Calculated properties

According to transition-state theory on ωB97M(2)//PBE0-D3(BJ), the gas-phase reaction W(O)HCl3 → WOCl2 + HCl (remark: not checked against measurements; the products need a change of spin) has a log10 of the high-pressure-limit rate constant in s⁻¹ at 200 °C of -5.0, a log10 of the high-pressure-limit rate constant in s⁻¹ at 300 °C of -1.6 and a log10 of the high-pressure-limit rate constant in s⁻¹ at 400 °C of 0.8.